DFT results

Calculations on the reaction SiH4* → SiH3* + H* on Si-terminated MnP-type RhSi(011) (axes b < a < c) precovered with 4.4 CH2CHCH2 per nm² (in-plane cell area 1.58 nm²) with optB88-vdW//rev-vdW-DF2 (remark: the same calculation in rev-vdW-DF2 missed its lab check on clean surfaces' barriers; the saddle has no imaginary mode on a rigid slab; the saddle is mainly another motion than the bond's breaking) yield a reaction barrier measured from the adsorbed reactant of 0.88 eV, a reverse activation energy relative to the separately adsorbed products of 1.50 eV and a TS energy vs. gas-phase reactant of 0.56 eV.

Calculations on the decomposition of surface-bound CH3CH2OH to surface-bound CH3CH2O and H on Mo(110) with 3.6 coadsorbed PF3 per nm² (in-plane cell area 1.12 nm²) with rev-vdW-DF2 (remark: this method missed its lab check on clean surfaces' barriers) yield a reaction barrier measured from the adsorbed reactant of 0.32 eV, a reverse activation energy relative to the separately adsorbed products of 1.71 eV and a transition-state destabilisation relative to the clean surface, both energies referenced to the gas (positive = less stable) of -0.26 eV.

Calculations on bond cleavage in Co(CH2CHCH2)(CO)3* yielding Co(CH2CHCH)(CO)3* and H* on the Co/Si-terminated (100) facet of CoSi decorated with Si adatoms at 14.1 nm⁻² (in-plane cell area 1.56 nm²) with r2SCAN+rVV10//rev-vdW-DF2 (remark: the same calculation in rev-vdW-DF2 missed its lab check on clean surfaces' barriers; the surface itself rearranges; the slab's lower magnetic state isn't used) yield a reaction barrier measured from the adsorbed reactant of 1.27 eV.

Calculations on the reaction CH3N(CH)CHCH* → CH3NCH* + C2H2* on Co/Si-terminated CoSi2(110) with optB88-vdW//rev-vdW-DF2 (remark: the same calculation in rev-vdW-DF2 missed its lab check) yield a reaction barrier measured from the adsorbed reactant of 0.88 eV.

With rev-vdW-DF2, we obtain for the decomposition of NiCl2* to NiCl* + Cl* over Al/Ni-terminated NiAl(110) in the presence of preadsorbed atomic hydrogen (12.8 atoms/nm²) (in-plane cell area 0.94 nm²) (remark: this method missed its lab check on clean surfaces' barriers; the layer rearranges into a higher form than its reference, and a lower one may exist; the barrier may be too high, as the path starts above the reactants' lowest state; the saddle has no imaginary mode on a rigid slab) a reaction barrier measured from the adsorbed reactant of 0.46 eV.

Calculations on decomposition of adsorbed Pt(CH3)2(CO) to adsorbed Pt(CH3)2 and adsorbed CO on the Pt(111) surface with RPBE//rev-vdW-DF2 yield a reaction barrier measured from the adsorbed reactant of 0.27 eV.

Calculations on the elementary step Me-amd* → CH3NC(CH3)NCH2* + H* on Co(0001) (Me-amd: N,N'-dimethylacetamidinate) with optB88-vdW//rev-vdW-DF2 (remark: the same calculation in rev-vdW-DF2 missed its lab check) yield a reaction barrier measured from the adsorbed reactant of 0.71 eV.

With r2SCAN+rVV10//rev-vdW-DF2, we obtain for the reaction RhCl(PF3)2* → Rh(PF3)2* + Cl* on Rh(111) precovered with 5.1 O per nm² (1.57 nm² cell) (remark: the same calculation in rev-vdW-DF2 missed its lab check on clean surfaces' barriers; the barrier may be too high, as the path starts above the reactants' lowest state; the slab's lower magnetic state isn't used) a reaction barrier measured from the adsorbed reactant of 0.46 eV, a TS energy vs. gas-phase reactant of -2.63 eV and a transition-state destabilisation relative to the clean surface, both energies referenced to the gas (positive = less stable) of 1.03 eV.

With rev-vdW-DF2, we obtain for the loss of one O atom from adsorbed HCHO to the Ru(0001) surface, leaving CH2* and O*, at a fluorine precoverage of 11.8 atoms per nm² (in-plane cell area 1.02 nm²) (remark: this method missed its lab check on clean surfaces' barriers; the barrier may be far too high, as the path may not begin at the reactant's lowest pose) a reaction barrier measured from the adsorbed reactant of 2.12 eV, a reverse activation energy relative to the separately adsorbed products of 1.50 eV, a TS energy vs. gas-phase reactant of 0.93 eV and a transition-state destabilisation relative to the clean surface, both energies referenced to the gas (positive = less stable) of 1.49 eV.

With RPBE//rev-vdW-DF2, we obtain for the reaction IrCp(CO)2* → IrCp(CO)* + CO* on Ir(211) precovered with 7.7 O per nm² (1.82 nm² cell) (remark: an adsorbed state may be short-lived; the reactant is unbound in this method, so this means little) a reaction barrier measured from the adsorbed reactant of 0.19 eV.

Calculations on the reaction CH3OH* → CH3O* + H* on Si-terminated ZrSi2(021) (axes c < a < b) with rev-vdW-DF2 (remark: this method missed its lab check) yield a reaction barrier measured from the adsorbed reactant of 0.36 eV and a TS energy vs. gas-phase reactant of -0.38 eV.

With optB88-vdW//rev-vdW-DF2, we obtain for the elementary step HCN* → CH* + N* on D0₂₃-type ZrAl3(110) with Al termination (remark: the same calculation in rev-vdW-DF2 missed its lab check) a reaction barrier measured from the adsorbed reactant of 0.53 eV and a TS energy vs. gas-phase reactant of -1.33 eV.

Calculations on the reaction Ru(Me-amd)2* → Ru(Me-amd)* + Me-amd* on Al/Ru-terminated RuAl(110) (Me-amd: N,N'-dimethylacetamidinate) with RPBE//rev-vdW-DF2 (remark: the barrier may be far too high, as the path may not begin at the reactant's lowest pose) yield a reaction barrier measured from the adsorbed reactant of 1.69 eV.

Calculations on SiHCl3(ads) → SiCl3(ads) + H(ads) on NbSi2(10-12) (Si termination, Si precoverage 13.7 nm⁻²) (in-plane cell area 1.53 nm²) with r2SCAN+rVV10//rev-vdW-DF2 (remark: the same calculation in rev-vdW-DF2 missed its lab check on clean surfaces' barriers; the layer has a lower arrangement that the search missed; the surface itself rearranges) yield a reaction barrier measured from the adsorbed reactant of 0.70 eV and a TS energy vs. gas-phase reactant of 0.22 eV.

Calculations on the reaction Si3H8* → SiH3SiH2SiH2* + H* on Si-terminated tetragonal WSi2(112) precovered with 14.5 Si per nm² (1.24 nm² cell) with r2SCAN+rVV10//rev-vdW-DF2 (remark: the same calculation in rev-vdW-DF2 missed its lab check on clean surfaces' barriers; the surface itself rearranges; the layer rearranges into a lower form than its reference; an adsorbed state may be short-lived; the barrier may be far too high, as the path may not begin at the reactant's lowest pose; the search may have missed a lower arrangement of the layer) yield a reaction barrier measured from the adsorbed reactant of 0.66 eV.

With rev-vdW-DF2, we obtain for the reaction Al(CH3)2Cl* → Al(CH3)Cl* + CH3* on Al-terminated θ-CuAl2(001) precovered with 2.2 Me-amd per nm² (1.83 nm² cell, Me-amd: N,N'-dimethylacetamidinate) (remark: this method missed its lab check on clean surfaces' barriers; the layer rearranges into a lower form than its reference; the layer has a lower arrangement that the search missed; the barrier may be too high, as the path starts above the reactants' lowest state; counts from the reactant's rearranged layer; the top may be too high, as its layer is in a higher form than the reactant's) a reaction barrier measured from the adsorbed reactant of 1.03 eV.

Calculations on the reaction Ni(EtCp)2* → Ni(cyclo[C(CHCH3)CHCHCHCH])(EtCp)* + H* on Ni/Si-terminated NiSi(111) precovered with 5.2 Cl per nm² (in-plane cell area 1.54 nm²) with r2SCAN+rVV10//rev-vdW-DF2 (remark: the same calculation in rev-vdW-DF2 missed its lab check on clean surfaces' barriers; the layer rearranges into a higher form than its reference, and a lower one may exist; the search may have missed a lower arrangement of the layer) yield a reaction barrier measured from the adsorbed reactant of 0.85 eV and a transition-state destabilisation relative to the clean surface, both energies referenced to the gas (positive = less stable) of 0.71 eV.

With rev-vdW-DF2, we obtain for HCl* → Cl* + H* on Si-terminated TaSi2(10-12) with 5.2 Cl/nm² preadsorbed (in-plane cell area 1.53 nm²) (remark: this method missed its lab check on clean surfaces' barriers) a reaction barrier measured from the adsorbed reactant of 0.32 eV, a reverse activation energy relative to the separately adsorbed products of 1.48 eV and a transition-state destabilisation relative to the clean surface, both energies referenced to the gas (positive = less stable) of 0.12 eV.

With optB88-vdW//rev-vdW-DF2, we obtain for the surface reaction TiBr2_ads → TiBr_ads + Br_ads on C54-type TiSi2(131) terminated by both Si and Ti atoms (axis convention a < b < c) (remark: the same calculation in rev-vdW-DF2 missed its lab check; the saddle has no imaginary mode on a rigid slab) a reaction barrier measured from the adsorbed reactant of 0.96 eV.

With optB88-vdW//rev-vdW-DF2, we obtain for the reaction AlH3(N(CH3)3)* → AlH3* + N(CH3)3* on Al-terminated Al3Ti(110) precovered with 7.1 CH3 per nm² (in-plane cell area 1.4 nm²) (remark: the same calculation in rev-vdW-DF2 missed its lab check on clean surfaces' barriers; an adsorbed state may be short-lived; the layer has a lower arrangement that the search missed; the search may have missed a lower arrangement of the layer; the layer is metastable) a reaction barrier measured from the adsorbed reactant of 0.28 eV.

Calculations on the elementary step SiCl3F* → SiCl2F* + Cl* at the Si/Ti-terminated (0001) surface of Ti5Si3 with optB88-vdW//rev-vdW-DF2 (remark: the same calculation in rev-vdW-DF2 missed its lab check; the program warned about an electronic state; the barrier may be too low, as DFT didn't follow the whole path) yield a reaction barrier measured from the adsorbed reactant of 0.00 eV and a TS energy vs. gas-phase reactant of -2.37 eV.

With RPBE//rev-vdW-DF2, we obtain for the TaBr4–Br bond-breaking step TaBr5* → TaBr4* + Br* on Al-terminated Al3Ta(110) with 5.0 C2H5 nm⁻² preadsorbed (in-plane cell area 1.4 nm²) (remark: the layer rearranges into a higher form than its reference, and a lower one may exist; the reactant is unbound in this method, so this means little) a reaction barrier measured from the adsorbed reactant of 1.22 eV.

With r2SCAN+rVV10//rev-vdW-DF2, we obtain for SiH2Cl2(ads) → SiHCl2(ads) + H(ads) on NiSi2(111) (Si termination, Si precoverage 15.6 nm⁻²) (in-plane cell area 1.15 nm²) (remark: the same calculation in rev-vdW-DF2 missed its lab check on clean surfaces' barriers) a reaction barrier measured from the adsorbed reactant of 0.77 eV, a TS energy vs. gas-phase reactant of 0.45 eV and a transition-state destabilisation relative to the clean surface, both energies referenced to the gas (positive = less stable) of 0.26 eV.

Calculations on the reaction OH* → H* + O* on Ru/Si-terminated CsCl-type RuSi(110) precovered with 10.3 O per nm² (in-plane cell area 0.97 nm²) with optB88-vdW//rev-vdW-DF2 (remark: the same calculation in rev-vdW-DF2 missed its lab check on clean surfaces' barriers; the surface itself rearranges; the layer rearranges into a lower form than its reference; the layer has a lower arrangement that the search missed; counts from the reactant's rearranged layer; may include a further rebuilding of the surface; the barrier may be too low, as DFT didn't follow the whole path) yield a reaction barrier measured from the adsorbed reactant of 1.17 eV.

With optB88-vdW//rev-vdW-DF2, we obtain for the reaction Mo((CH3)3CN)2(N(CH3)2)2* → Mo((CH3)3CN)(N(CH3)2)2* + (CH3)3CN* on Mo/Si-terminated tetragonal MoSi2(110) (remark: the same calculation in rev-vdW-DF2 missed its lab check) a reaction barrier measured from the adsorbed reactant of 0.55 eV and a TS energy vs. gas-phase reactant of -2.73 eV.

Calculations on *Al(CH3)Cl2 → *Al(CH3)Cl + *Cl on Ni2Al3(10-11) (Al-terminated) with r2SCAN+rVV10//rev-vdW-DF2 (remark: the same calculation in rev-vdW-DF2 missed its lab check) yield a reaction barrier measured from the adsorbed reactant of 0.45 eV and a TS energy vs. gas-phase reactant of -2.02 eV.

Calculations on the elementary step CH3O* → HCHO* + H* at the Hf/N-terminated (100) surface of HfN with rev-vdW-DF2 (remark: this method missed its lab check) yield a reaction barrier measured from the adsorbed reactant of 1.43 eV.

With r2SCAN+rVV10//rev-vdW-DF2, we obtain for the reaction Mo(cyclo[CCHCHCHCH])* → Mo* + cyclo[CCHCHCHCH]* on Mo/N-terminated β-Mo2N(001) (remark: the same calculation in rev-vdW-DF2 missed its lab check; DFT didn't follow the whole path) a reaction barrier measured from the adsorbed reactant of 1.66 eV.

Calculations on Al–Cl bond cleavage in adsorbed AlCpCl2 to AlCpCl* + Cl* on IrAl(110) with mixed Al/Ir termination with optB88-vdW//rev-vdW-DF2 (remark: the same calculation in rev-vdW-DF2 missed its lab check; an adsorbate's ring lies on the surface, and has nearly left its metal; the saddle has no imaginary mode on a rigid slab) yield a reaction barrier measured from the adsorbed reactant of 0.40 eV.

Calculations on the reaction MeCpH* → (MeCp)* + H* on Si-terminated HfSi(210) (axes b < c < a) (MeCpH: 1-methylcyclopentadiene) with r2SCAN+rVV10//rev-vdW-DF2 (remark: the same calculation in rev-vdW-DF2 missed its lab check; the saddle is mainly another motion than the bond's breaking) yield a reaction barrier measured from the adsorbed reactant of 0.63 eV and a TS energy vs. gas-phase reactant of -0.70 eV.